Simulation summary

According to optB88-vdW//r2SCAN+rVV10, the reaction C3H7Cl2Si* + H2 → C3H8Cl2Si + H* at a full inhibitor layer of trichloro(propyl)silane (bound by Si(nPr)Cl3 + H* → SiC3H7Cl2* + HCl; 2.6 per nm²) on amorphous Si3N4 with 4.3 NH2 and 4.3 NH per nm² (1.16 nm² cell) (remark: r2SCAN+rVV10 missed its lab check on layers' densities and losses; its edge-sharing tetrahedra may be unusually reactive; one patch of a glass that a learned potential made; the slab has a lower form) has an energy of the adsorbed products relative to the separated reactants of 0.56 eV, an overall reaction energy, separated reactants to separated products of 1.37 eV and a desorption energy of the gaseous by-product of 0.82 eV.

At the rev-vdW-DF2//r2SCAN+rVV10 level, the reaction O-H* + RuCpEt(CO)2 → O-Ru(C5H5)(CO)2* + C2H6 (RuCpEt(CO)2 = dicarbonyl(cyclopentadienyl)(ethyl)ruthenium) at a full inhibitor layer of bis(dimethylamino)dimethylsilane (bound by SiMe2(NMe2)2 + H* → SiC4H12N* + C2H7N; 0.7 per nm²) on methylated amorphous SiO2 (a model of SiOCH), with 2.8 Si-CH3 and 1.4 OH per nm² (1.45 nm² cell) (remark: not checked against measurements; one patch of a glass that a learned potential made; the separated products may be too high; the slab may have a lower form) shows an overall reaction energy, separated reactants to separated products of 0.16 eV.

According to optB88-vdW//rev-vdW-DF2, the dissociation of adsorbed CH₂CHCHCCH₂ into adsorbed CH₂CCHCCH₂ and H on Ni/Si-terminated NiSi(010) (b < a < c setting) (remark: not checked against measurements) has an energy change of the surface reaction, each species adsorbed on its own of 0.05 eV.

According to rev-vdW-DF2//r2SCAN+rVV10, the reaction [C6H6N]* + HfCp(NMe2)3 → NMe2* + [C6H6N]Hf(C5H5)(NMe2)2 (HfCp(NMe2)3 = (cyclopentadienyl)tris(dimethylamido)hafnium) at a full inhibitor layer of aniline (bound by aniline → C6H6N* + ½ H2; 5.4 per nm²), less one molecule per cell, on clean (111) surface of copper (1.48 nm² supercell) (remark: not checked against measurements; a surface atom is drawn up, over an unknown barrier) has an energy of the adsorbed products relative to the separated reactants of 0.53 eV and an overall reaction energy, separated reactants to separated products of 1.24 eV.

According to RPBE//r2SCAN+rVV10, the etch step *NbBr3 + *Br → NbBr4(g) (the Nb is an adatom, and takes Br from the terrace) on Nb(110) bearing 0.8 terrace Br per nm² (1.23 nm² surface cell) (remark: not checked against measurements) has a reaction energy with the products still adsorbed of 0.30 eV and a ΔE_reaction (product adsorbed, most stable form found) of 0.27 eV.

According to r2SCAN+rVV10//rev-vdW-DF2, the surface reaction Si₃H₈_ad → SiH₃SiH₂SiH₂_ad + H_ad on Si-terminated MoSi₂(112) (tetragonal phase) in the presence of 12.1 coadsorbed O per nm² (surface cell area 1.24 nm²) (remark: not checked against measurements; the surface itself rearranges; the layer has a lower arrangement that the search missed; may include a further rebuilding of the surface) has an energy change of the surface reaction, each species adsorbed on its own of -0.43 eV.

At the RPBE//rev-vdW-DF2 level, AlClF* → AlCl* + F* on the Al-terminated RuAl(100) surface (remark: this method puts whole depositions too far uphill) shows an energy change of the surface reaction, each species adsorbed on its own of 0.22 eV.

At the optB88-vdW//rev-vdW-DF2 level, the reaction CH3C(CH2)CHC(CH3)CH2O* → dmpd* + O* on Ru(0001) (dmpd: 2,4-dimethylpentadienyl) (remark: not checked against measurements) shows an energy change of the surface reaction, each species adsorbed on its own of -1.04 eV.

At the RPBE//r2SCAN+rVV10 level, the etch step H(g) → H (on its neighbour Si), with the surface's Si-Si parted (the first reaction of H• near the Si-Si back bond of (*Si)2(*SiF)SiF) on mono-F-terminated Si(100)-(2×1) (one F bonded to each dimer atom) (1.18 nm² surface cell) (remark: not checked against measurements) shows an E(product) − E(separated reactants) of -0.86 eV.

At the rev-vdW-DF2 level, CH₃NCC(CH₂)O* decomposition to CH₃NC* + CH₂CO* on an Ni-terminated δ-Ni₂Si(100) slab with axes labelled so that b < a < c (remark: not checked against measurements) shows an energy change of the surface reaction, each species adsorbed on its own of 0.20 eV.

According to RPBE//rev-vdW-DF2, the reaction SiH3SiHSiH3* → SiH3SiH* + SiH3* on Si-terminated ZrSi2(021) (axes c < a < b) (remark: not checked against measurements; a bond is so stretched that an adsorbate may be little more than its pieces) has an energy change of the surface reaction, each species adsorbed on its own of -0.63 eV.

According to rev-vdW-DF2, the elementary step Ir(CH₂CHCH)* → Ir* + CH₂CHCH* on the Si termination of IrSi(011) (cell with b < a < c) (remark: this method puts whole depositions too far uphill) has an energy change of the surface reaction, each species adsorbed on its own of 0.34 eV.

According to r2SCAN+rVV10, the reaction La-O + HF → La-F + H-O of one molecule with one La-O bond in amorphous La2O3 (lowest found in a search over such bonds) (remark: this method missed its lab check on reaction energies; a learned potential made the glass; the search is unsure in glasses with a metal; the attacked bond doesn't fully break) has an E(product) − E(empty glass) − E(free molecule) of -3.21 eV.

At the r2SCAN+rVV10//rev-vdW-DF2 level, the bond scission of adsorbed CH₂CHCHCCH₂ that gives CH₂CCHCCH₂* and H* on molybdenum (111) (remark: not checked against measurements) shows an energy change of the surface reaction, each species adsorbed on its own of -0.24 eV.

At the rev-vdW-DF2 level, Al(C₂H₅)₃Br* + TaBr₄* → Al(C₂H₅)₂Br* + Ta(C₂H₅)Br₄* on Al₃Ta(110) (Al termination) (remark: this method puts whole depositions too far uphill) shows an energy change of the surface reaction, each species adsorbed on its own of 0.38 eV.

According to HSE06-D3(BJ)//r2SCAN+rVV10, the etch step (*Si)GeF3 + *Si-F → *Si + *Si + GeF4(g) (GeF4 leaving, with a neighbour's F; once the site has reacted with 2 F2) on Si₀.₅Ge₀.₅(100)-(2×1) with one F per dimer atom (site with one Ge atom initially bonded to three F (1.70, 1.74, 1.75 Å) and one Si (2.38 Å), 1.22 nm² surface cell) (remark: r2SCAN+rVV10 missed its lab check on desorption; one random arrangement of the alloy; other bonds change too) has a reaction energy including product desorption of 2.42 eV and a product desorption energy of 0.46 eV.

At the r2SCAN+rVV10 level, the reaction Si-O + H2O → Si-OH + H-O of one molecule with one Si-O bond in glassy phosphosilicate network of composition Si₃₂P₄O₇₄ with 0.125 P atoms per Si (representative scissile bond of 1.62 Å, attacked Si center 4-fold coordinated by O, departing O 2-fold by Si with a bond angle of 137°) (remark: this method missed its lab check on reaction energies; the glass is a bond-switching model; includes a lasting rearrangement of the glass) shows an E(product) − E(empty glass) − E(free molecule) of 0.10 eV.

According to r2SCAN+rVV10, the reaction N-H* + Mo(NMe2)4 → N-Mo(NMe2)3* + HNMe2 (Mo(NMe2)4 = tetrakis(dimethylamido)molybdenum) on AlN(0001), with NH2 on three in four of the top Al atoms and NH3 on the rest (1.00 nm² cell) (remark: not checked against measurements; a structure isn't fully relaxed; the polar slab has an unscreened field) has an overall reaction energy, separated reactants to separated products of -0.29 eV.

According to optB88-vdW//rev-vdW-DF2, Cl–Si bond cleavage in adsorbed SiCl on Ir(111), leaving Cl* and Si* (remark: not checked against measurements) has an energy change of the surface reaction, each species adsorbed on its own of 0.57 eV.

According to PBE0-D3(BJ) on r2SCAN+rVV10 geometries, the reaction Zr-O + HCl → Zr-Cl + H-O of one molecule with one Zr-O bond in a-ZrO₂ (single typical site: bond length 2.18 Å, Zr under attack with 7 O neighbors, departing O with 3 Zr neighbors and angles to the bond of 102° and 103°) (remark: the same calculation in r2SCAN+rVV10 missed its lab check on reaction energies; a learned potential made the glass; other bonds change too; the search is unsure in glasses with a metal; the molecule splits at another bond first; the attacked bond doesn't fully break) has an E(product) − E(empty glass) − E(free molecule) of 0.93 eV.

At the HSE06-D3(BJ)//r2SCAN+rVV10 level, the reaction CH3* + H* → CH4(g) (recombinative desorption) at two neighbouring top atoms (Ga-CH3 and Ga-H) on otherwise hydrogen-terminated GaN(0001) surface with one substitutional scandium atom on the nearest same-sublattice top-layer site not bonded to the reaction site (75% H coverage of the top-layer atoms, lateral cell area 1.05 nm²) (remark: not checked against measurements; the surface rearranged as it relaxed) shows a ΔE_rxn (separated products) of 3.22 eV, a ΔEr to the adsorbed product state, prior to desorption of 3.00 eV and a desorption energy of the gaseous product of 0.21 eV.

At the RPBE//rev-vdW-DF2 level, the elementary step Rh(CH₃)Cl₂* + H* → RhCl₂* + CH₄* on Rh(111) (remark: this method puts whole depositions too far uphill) shows an energy change of the surface reaction, each species adsorbed on its own of -0.45 eV.

According to HSE06-D3(BJ)//r2SCAN+rVV10, the reaction O-H* + HfCl4 → O-HfCl3* + HCl at a full inhibitor layer of 3-hexyne (bound by hexyne + H* → C6H11*; 2.7 per nm²), less one molecule per cell, on non-crystalline TiO₂ with 4.1 surface OH groups per square nanometer (1.46 nm² supercell) (remark: not checked against measurements; one patch of a glass that a learned potential made; the separated products may be too high) has an overall reaction energy, separated reactants to separated products of -0.90 eV.

At the r2SCAN+rVV10//rev-vdW-DF2 level, the reaction RhI3* → RhI2* + I* on Al/Rh-terminated RhAl(110) (remark: this method puts whole depositions too far uphill) shows an energy change of the surface reaction, each species adsorbed on its own of -0.27 eV.

According to r2SCAN+rVV10//rev-vdW-DF2, the reaction SiH3CH2CHCH2* → CH2CHCH2* + SiH3* on Si-terminated NiSi2(111) (remark: not checked against measurements) has an energy change of the surface reaction, each species adsorbed on its own of -0.51 eV.

According to r2SCAN+rVV10, the ligand transfer F* + BCl3 → Cl* + BFCl2, which hands Cl to a top Al atom (originally bonded to 3 O and 3 F; already with 2 Cl in place of as many F) on fluorinated alpha-Al₂O₃(0001), 15.3 F/nm² (1.37 nm² surface cell) (remark: not checked against measurements; a state may be metastable) has a reaction energy ΔE = E(separated products) − E(separated reactants), lowest-energy surface structure found of 0.83 eV.

According to HSE06-D3(BJ)//r2SCAN+rVV10, the reaction H* + H* → H2(g) (recombinative desorption) at the two atoms of one dimer (Ge-H and Ge-H) on H-terminated Ge(001)-(2×1) under −1.5% biaxial strain (2.48 nm² surface cell) (remark: not checked against measurements) has a ΔE_rxn (separated products) of 1.40 eV, a ΔEr to the adsorbed product state, prior to desorption of 1.31 eV and a desorption energy of the gaseous product of 0.09 eV.

At the r2SCAN+rVV10//rev-vdW-DF2 level, the reaction CO* → C* + O* on Si-terminated PtSi(011) (axes b < a < c) (remark: not checked against measurements; the surface itself rearranges) shows an energy change of the surface reaction, each species adsorbed on its own of 0.71 eV.

According to HSE06-D3(BJ)//r2SCAN+rVV10, the reaction [C4H9O3P]H* + MoO2Cl2 → [C4H9O3P]MoO2Cl* + HCl at a full inhibitor layer of butylphosphonic acid (bound by BuPO3H2 + OH* → PC4H10O3* + H2O; 3.3 per nm²) on non-crystalline HfO₂ with 6.7 surface OH groups per square nanometer (1.19 nm² supercell) (remark: not checked against measurements; one patch of a glass that a learned potential made) has an energy of the adsorbed products relative to the separated reactants of -0.45 eV.

At the r2SCAN+rVV10//rev-vdW-DF2 level, the reaction Ti(N(CH3)2)2(CH3)Cl* → Ti(N(CH3)2)2Cl* + CH3* on Al-terminated γ-TiAl(110) (remark: this method puts whole depositions too far uphill; the slab's lower magnetic state isn't used) shows an energy change of the surface reaction, each species adsorbed on its own of 0.09 eV.

At the PBE0-D3(BJ) on r2SCAN+rVV10 geometries level, the reaction Si-F + H2 → Si-H + HF of one molecule with one Si-F bond in Si₃₆F₈O₆₈ model of FSG (SiOF) containing 7 atom % F (minimum over the sampled bonds of this type) (remark: the same calculation in r2SCAN+rVV10 missed its lab check on reaction energies; the glass is a bond-switching model) shows a reaction energy E_rxn (w.r.t. the isolated molecule and bare glass, by-product outgassed, negative if downhill) of 1.18 eV.

At the optB88-vdW//rev-vdW-DF2 level, the reaction Al(CH3CH(CH2)CH3)3* + NiCl2* → Al(CH3CH(CH2)CH3)3Cl* + NiCl* on Al/Ni-terminated NiAl(110) (remark: this method puts whole depositions too far uphill) shows an energy change of the surface reaction, each species adsorbed on its own of 0.05 eV.